DFT results

DFT (PBEsol) gives ScAl2N3 [P3m1] a compression modulus of 176 GPa.
DFT (PBEsol) predicts that the Ru-Cu-Ti compound RuCuTi2 [P4/mmm, No. 123] has a compression modulus of 183 GPa.